Calculated properties

Compound & Space group & Case & Method & Calculated band-gap energy [eV] & lab value \\
\hline
BiSeO & I4/mmm, No. 139 & +2% uniaxial strain along [001], other dimensions held & r2SCAN0 & 2.03 & - \\
HgZn2AsI3 & Pm, No. 6 & +2.4% biaxial strain in the (010) plane & sX-LDA & 1.30 & - \\
L12 Rh3Ta & Pm-3m, No. 221 & +1.2% uniaxial strain along [001] & HISS+SOC & 0.00 & - \\
Ga2Rh2YC & Fmmm, No. 69 & - & OFR2 & 0.00 & - \\
Zr2N2Te & P63/mmc, No. 194 & +1% biaxial strain in the (0001) plane & HSE06 hybrid DFT & 0.00 & - \\
chalcopyrite BeSiN2 & - & - & DFT-LDA & 3.47 & - \\
AlAuSe2 & P2/c, No. 13 & - & sX-LDA & 1.47 & - \\
B2 CoAl & Pm-3m & +2% biaxial strain in the (111) plane & DFT-LDA & 0.00 & unstrained CoAl (Pm-3m): band gap = 0 eV (metallic, no gap) \\
TiSnGe2Te2 & P4mm, No. 99 & +2.4% uniaxial strain along [001] & HSE06 hybrid DFT & 0.00 & - \\
ordered Mg0.5Cd0.5S & R3m, No. 160 & +1.5% biaxial strain in the (0001) plane & WC & 1.74 & - \\
ordered Cd0.5Hg0.5S0.25Se0.5Te0.25 & C2, No. 5 & - & LAK & 0.49 & - \\
perovskite KZnF3 & Pm-3m & - & DD-RSH-CAM & 10.52 & - \\
CoFeMn2Ba2P4 & C222, No. 21 & - & PBEsol+DMFT & 0.00 & - \\
Ni3Mo3Al5Ti & Cmm2, No. 35 & - & HISS & 0.00 & - \\
TiPt3 & I4/mmm & on the lattice of TiAl3 & r2SCAN meta-GGA & 0.00 & - \\
MoTiSiGe & Pmm2, No. 25 & - & HSE06 hybrid DFT & 0.00 & - \\
Au2SiSb & R3m, No. 160 & on the lattice of Au2GaSb & HISS+SOC & 0.00 & - \\
BiGaSe2Te & P21/m & at 3 GPa & HSE12s & 0.34 & - \\
TiBaLi2O4 & I-42m, No. 121 & +1.5% uniaxial strain along [001] & GGA-PBEsol & 4.45 & - \\
FrGaO2 & I-42d & -3.6% biaxial strain in the (001) plane & HSE12 & 5.10 & - \\
CuC4N2H4Cl2 & C2/m, No. 12 & at 1.5 GPa & r2SCANh & 2.27 & - \\
Zr6NiGa2 & P-62m & at 6 GPa & GGA-PBEsol & 0.00 & - \\
La6AsP3Se2 & C2, No. 5 & +2.4% biaxial strain in the (100) plane, other dimensions held & HISS+SOC & 0.00 & - \\
LaCoH6 & R-3m & -1.5% biaxial strain in the (0001) plane, other dimensions held & HSE06 hybrid DFT & 3.11 & - \\